Simulation summary

Pd2Ni [I4/mmm], (001) surface, 5.4 Å film
functional: PBEsol+DMFT
maximum dynamically screened moment of a d shell in the paramagnetic state: 0.752 Bohr magnetons
largest unscreened (instantaneous) d-shell local moment: 1.060 Bohr magnetons
quasi-particle mass in units of the bare band mass: 2.539

MnAsSe [P21/c, no. 14], (001)-oriented surface, 8.0 Å thick
functional: DFT-PBEsol
work function Φ: 4.87 eV